DFT results

DFT-r2SCAN gives the Sr2AuN(11-20) surface in R-3m (7.6 Å film) an E_vac − E_CBM of 2.07 eV. HLE17 gives the CsHO(1 0 0) surface in Pnma (11.0 Å film) an E_vac − E_CBM of 1.00 eV. DFT-HSE06 predicts that the K2Li3Br5(0 1 0) surface in C2/m (4.2 Å film) has an E_vac − E_CBM of 1.79 eV. DFT-HSE06 gives the (11-20) surface of LiSnBr3 in R3c (3.6 Å film) an E_vac − E_CBM of 2.71 eV. HISS predicts that the strontium dioxide(0 1 0) surface in C2/c (3.8 Å film) has an E_vac − E_CBM of 1.42 eV. HISS predicts that the magnesium carbodiimide(1 1 0) surface in I-42d (12.6 Å film) (remark: doubtful: the cells may differ in a second way, such as a distortion that only some of them made, so their differences needn't come from the stated change) has an E_vac − E_CBM of 1.70 eV. DFT-PBEsol gives the MgLa2SiO6(1 0 0) surface in I4/m (8.0 Å film) an E_vac − E_CBM of 2.36 eV. DFT (LDA) predicts that the PbSnSSe(11-20) surface in R3m (4.2 Å film) (remark: doubtful: the cells may differ in a second way, such as a distortion that only some of them made, so their differences needn't come from the stated change) has an E_vac − E_CBM of 3.49 eV. DFT-r2SCAN predicts that the BeZn3Se4(11-20) surface in R3m (5.8 Å film) has an E_vac − E_CBM of 3.59 eV. rVV10 predicts that a sheet of CdBr2 in R-3m (3 layers) has an E_vac − E_CBM of 4.70 eV. DFT-HSE06 predicts that the (010) surface of VInF3 in C2/m (8.0 Å film) has an E_vac − E_CBM of 3.66 eV. rVV10 predicts that a sheet of Re2SSe2Te in P-1 (1 layer) has an E_vac − E_CBM of 4.06 eV. DFT-HSE06 gives the SnSe3(1 0 0) surface in P2_1/m (11.2 Å film) an E_vac − E_CBM of 4.44 eV. DFT-PBEsol gives the Cd4Se3Te(11-20) surface in R3m (10.9 Å film) an E_vac − E_CBM of 4.35 eV. DFT (LDA) gives the KNaC2(0 1 0) surface in Pnma (10.9 Å film) an E_vac − E_CBM of 1.33 eV. DFT-r2SCAN gives the Cs2RuO2Cl4(1 0 0) surface in I4/mmm (10.9 Å film) an E_vac − E_CBM of 5.27 eV. DFT (LDA) predicts that a nanosheet of PtTeSe4 in C2/m (2 layers) has an E_vac − E_CBM of 5.17 eV. DFT-PBEsol predicts that the (001) surface of Bi2SSe2 in Pnma (11.5 Å film) has an E_vac − E_CBM of 4.19 eV. DFT-r2SCAN predicts that the Sr2CdAs2(1 0 0) surface in Cmc2_1 (4.4 Å film) has an E_vac − E_CBM of 2.65 eV. HISS gives the (11-20) surface of InGaF6 in R-3 (10.3 Å film) an E_vac − E_CBM of 5.41 eV. DFT-PBEsol predicts that the Eu2CN2Cl2(1 0 0) surface in C2/m (9.4 Å film) has an E_vac − E_CBM of 1.53 eV. rVV10 predicts that a nanosheet of Sn2Mo2S5Se3 in Cm (2 layers) (remark: doubtful) has an E_vac − E_CBM of 5.20 eV. HISS predicts that the LiCaAs(1 0 0) surface in P4/nmm (10.5 Å film) has an E_vac − E_CBM of 1.78 eV. DFT-PBEsol predicts that the SnZrBr6(11-20) surface in R-3 (6.8 Å film) has an E_vac − E_CBM of 4.20 eV. DFT-PBEsol gives the (100) surface of AgCl in P42/mnm (14.1 Å film) an E_vac − E_CBM of 4.97 eV. As measured, AgCl (Fm-3m) has an electron affinity of 3 eV. DFT-HSE06 gives a nanosheet of Ge2SeTe (remark: doubtful) an E_vac − E_CBM of 3.39 eV. DFT-r2SCAN predicts that the Rb2PdO2(0 1 0) surface in Immm (12.3 Å film) has an E_vac − E_CBM of 1.34 eV. vdW-DF3-opt1 gives the Cs2PbCl2Br2(1 0 0) surface in I4/mmm (14.0 Å film) an E_vac − E_CBM of 2.80 eV. HISS gives the In3Ga2As3Sb2(1 0 0) surface in Imm2 (6.5 Å film) an E_vac − E_CBM of 4.46 eV. r2SCAN+D3(BJ) gives a nanosheet of InGeS3 in C2/m (1 layer) an E_vac − E_CBM of 4.66 eV. sX-LDA gives titanium on the hafnium site (TiHf) in a sheet of hafnium(IV) sulfide (11.1% Ti) an E_vac − E_CBM of 5.43 eV. TASK gives the RbTlI2(11-20) surface in R3m (12.3 Å film) an E_vac − E_CBM of 0.67 eV.